Simulation summary

## BaCa3Pb8 in R32
HISS results
average DOS within approximately ±0.4 eV of the Fermi level: 0.341 states/eV per atom

## NbMo5 in P2/m
r2SCAN+SOC results
average DOS within approximately ±0.4 eV of the Fermi level: 0.515 states/eV per atom

## Ni2Li in P-3m1
DFT (LDA) results
average DOS within approximately ±0.4 eV of the Fermi level: 1.331 states/eV per atom
spin polarization near the Fermi level: -34.96 %
maximum atom-resolved spin moment: 0.352 μ_B

## Ca4YScS6 in C2/m
DFT (PBEsol) results
average DOS within approximately ±0.4 eV of the Fermi level: 0.316 states/eV per atom
GH: 50.60 GPa
Hill-averaged Young's modulus: 123.8 GPa
isotropic Poisson ratio (VRH): 0.223
vL (polycrystal): 6.614 km/s
polycrystalline transverse sound velocity: 3.950 km/s

## ZnSi in Pnma
DFT (PBEsol) results
average DOS within approximately ±0.4 eV of the Fermi level: 0.281 states/eV per atom

## Ga5AlN4As2 in P3m1
SCAN results
average DOS within approximately ±0.4 eV of the Fermi level: 0.092 states/eV per atom

## Ca3LaFe4C4 in I4mm, -1.5% (100) biaxial strain, out-of-plane dimension fixed
r2SCAN+SOC results
average DOS within approximately ±0.4 eV of the Fermi level: 0.734 states/eV per atom
strain energy Es: 4.356 meV/atom
average in-plane normal stress (+ tensile, − compressive): -2.889 GPa

## Zr6Zn4InSn in I4/mmm
DFT (PBEsol) results
average DOS within approximately ±0.4 eV of the Fermi level: 0.742 states/eV per atom
GH: 49.15 GPa
Hill-averaged Young's modulus: 128.3 GPa
max. Γ phonon freq. (computed cell): 234.7 cm-1
ΔE_mix vs. P4/mmm Zr3Zn2In and P4/mmm Zr3Zn2Sn: -8.594 meV/atom
isotropic Poisson ratio (VRH): 0.305

## MgPd2O3 in Immm
WC results
average DOS within approximately ±0.4 eV of the Fermi level: 0.483 states/eV per atom

## Rh2Ni2Mg3In in Fmmm
DFT (r2SCAN) results
average DOS within approximately ±0.4 eV of the Fermi level: 0.288 states/eV per atom
max. Γ phonon freq. (computed cell): 342.0 cm-1
ΔE_mix vs. P4/mmm RhNiMg2 and P4/mmm RhNiIn2: -67.28 meV/atom

## Ge in Cmmm
DFT (PBEsol) results
average DOS within approximately ±0.4 eV of the Fermi level: 0.401 states/eV per atom
max. Γ phonon freq. (computed cell): 165.9 cm-1

## La3Cd2Sn2 in Immm
hybrid DFT (HSE06) results
average DOS within approximately ±0.4 eV of the Fermi level: 0.677 states/eV per atom
max. Γ phonon freq. (computed cell): 181.7 cm-1